Computed values

| crystal | system | theory | remark | NQCC C_Q for ¹⁷O [MHz] | quadrupole asymmetry parameter η |
|---|---|---|---|---|---|
| amorphous indium gallium zinc oxide with an atomic ratio of In:Ga:Zn = 1:3:2 | O atom (neighbours Zn at 1.90 Å (which has 3 O), Zn at 1.98 Å (4 O), Zn at 1.98 Å (4 O), Zn at 2.07 Å (4 O); 2.48 Å from the defect) at an O vacancy holding one H (charge +1; as H on metal; the missing O was bonded to 1 In, 1 Ga and 2 Zn; nearest metals Ga at 1.7 Å, Zn at 2.1 Å, Zn at 2.3 Å, In at 2.8 Å and Ga at 3.5 Å) | HSE06 on r2SCAN geometries | such values missed their lab check; a learned potential made the glass | 3.20 | 0.34 |
| amorphous indium gallium zinc oxide with an atomic ratio of In:Ga:Zn = 1:1:2 | O atom (of a hydroxyl; neighbours Zn at 2.14 Å (which has 5 O), In at 2.18 Å (6 O), In at 2.37 Å (6 O); H at 0.967 Å; 0.97 Å from the defect) at interstitial H (charge +1; as a hydroxyl; nearest metals Zn at 2.5 Å, Zn at 2.6 Å, In at 2.7 Å, In at 2.8 Å and Ga at 2.9 Å) | LAK on r2SCAN geometries | such values missed their lab check; a learned potential made the glass; includes a lasting rearrangement of the glass | -7.01 | 0.40 |